Calculated properties

Sr2Mn2O5 in P4/mmm, started as P4/mmm by PBEsol (remark: not the ground state) => volumetric mass density 5.532 g cm⁻³, mean nearest-neighbour distance 2.053 Å, unit-cell parameter a 5.430 Å, length of lattice vector c 3.717 Å, smallest separation between any manganese atom and another atom 1.858 Å
Al3As2Sb in Imm2, +1% biaxial strain in the (001) plane by PBEsol (remark: doubtful) => one-third of the trace of the high-frequency dielectric tensor 10.68
trigonal Al2GaYN4 in #156, uniaxial [0001] strain of -3%, laterally clamped by PET-OMat-S+D3(BJ) (machine-learned potential) => strain energy 10.63 meV atom⁻¹, uniaxial stress σ (positive in tension) -9.104 GPa
cubic TaCrPb2O6 in #225 by r²SCAN => net magnetic moment μ 0.00 μB per atom